compound  space group  case  functional  remark  result
AgAlGeS4  P1  -  GGA-PBEsol  doubtful: it relaxed to a cell whose proportions differ from the given one's by over 8%  median photon energy of the optical transitions 4.494 eV; total energy with respect to the I-4-ordered phase 84.70 meV atom⁻¹
LaYbH2O4  No. 6  -  TASK  4f levels left out  median photon energy of the optical transitions 11.80 eV
CaSn2Te3 (calcium tin telluride)  No. 164  -  LDA  -  median photon energy of the optical transitions 2.398 eV
PbLaBiZrO6  No. 146  -  mBJ  -  median photon energy of the optical transitions 7.346 eV
Ga5H9 (gallium hydride)  No. 107  under an applied pressure of 1 GPa  rev-vdW-DF2  -  median photon energy of the optical transitions 4.606 eV
Tl6WO12 (thallium tungsten oxide)  No. 148  [11-20], [0001] shear strain component = +6.75%  GGA-PBEsol  -  median photon energy of the optical transitions 3.806 eV; ΔE vs. the undeformed cell 8.964 meV atom⁻¹; shearing stress (τ) 3.135 GPa
K2GeBr6  No. 87  -  GGA-PBEsol  -  median photon energy of the optical transitions 6.580 eV
MgCdTe2 (magnesium cadmium telluride)  No. 38  +2% [010] uniaxial strain  r²SCAN  -  median photon energy of the optical transitions 5.062 eV; ΔE vs. the undeformed cell 0.914 meV atom⁻¹; σ_uniaxial (tensile > 0) 0.460 GPa
Ba2ScBiPb2O9  No. 65  -  mTASK  -  median photon energy of the optical transitions 6.405 eV
BaAu2SiS3Se  No. 1  -  r2SCAN0  -  median photon energy of the optical transitions 7.423 eV
Y4C3 (yttrium carbide)  No. 220  under an applied pressure of 1.5 GPa  r²SCAN  -  median photon energy of the optical transitions 3.033 eV
RbAlS2 (rubidium aluminum sulfide)  No. 15  -  HSE06+BSE  -  median photon energy of the optical transitions 7.044 eV
antimony selenide bromide  No. 156  -  r2SCAN+D3(BJ)  -  median photon energy of the optical transitions 3.807 eV
zinc metavanadate  No. 5  -  SOGGA  -  median photon energy of the optical transitions 5.419 eV
HfPtS3Te  P3m1  +4.5% uniaxial strain along [0001]  TPSS  -  median photon energy of the optical transitions 2.814 eV
NaLi2AcP2  P-3m1  +1.6% uniaxial strain along [0001], other dimensions held  r²SCAN  -  median photon energy of the optical transitions 4.334 eV
In4AlP4Sb  No. 44  -  r²SCAN  -  median photon energy of the optical transitions 4.269 eV
SiCl4  I-43m  -  r2SCAN+D3(BJ)  -  median photon energy of the optical transitions 11.09 eV
Al6NP4As  No. 156  under an applied pressure of 2 GPa  r²SCAN  -  median photon energy of the optical transitions 5.452 eV
Ge2Sn2STe3  P4mm  -  r²SCAN  -  median photon energy of the optical transitions 1.554 eV
Rb2GeBr3Cl2I  No. 8  50% unlike-species pairs, Cm ordering  r²SCAN  -  median photon energy of the optical transitions 7.771 eV
chalcopyrite cadmium germanium diphosphide  -  -  LAK  -  median photon energy of the optical transitions 4.373 eV
Ga4AlP5 (gallium aluminum phosphide)  No. 119  under an applied pressure of 3 GPa  GGA-PBEsol  -  median photon energy of the optical transitions 4.570 eV
SeO2  Pmc21  +1.5% biaxial strain in the (100) plane, other dimensions held  rev-vdW-DF2  doubtful: it relaxed to a cell whose proportions differ from the given one's by over 8%  median photon energy of the optical transitions 6.243 eV; ΔE vs. the undeformed cell 0.466 meV atom⁻¹; mean biaxial stress (tension positive) 0.728 GPa
RbVBr6 (rubidium vanadium bromide)  No. 216  fixed CsVBr6 cell  r²SCAN  -  median photon energy of the optical transitions 1.612 eV
Pb4GaTaO8 (lead gallium tantalum oxide)  No. 65  fixed Ba4GaTaO8 cell  r²SCAN  -  median photon energy of the optical transitions 5.712 eV
Ba3ZnSe4 (barium zinc selenide)  No. 167  -  MS-B86bl  -  median photon energy of the optical transitions 5.811 eV
CaZnCdSO6  R3  -  r²SCAN  -  median photon energy of the optical transitions 10.26 eV
W2AlInO8  Cm  -  optB88-vdW  -  median photon energy of the optical transitions 5.030 eV
BeCu2GeS4  No. 42  -  HSE  -  median photon energy of the optical transitions 7.163 eV; total energy with respect to the I-4-ordered phase 32.82 meV atom⁻¹
BaCaMg4As4  Cmmm  -  SCAN  -  median photon energy of the optical transitions 3.882 eV
elemental nitrogen  No. 71  under an applied pressure of 1.5 GPa  LAK  -  median photon energy of the optical transitions 11.99 eV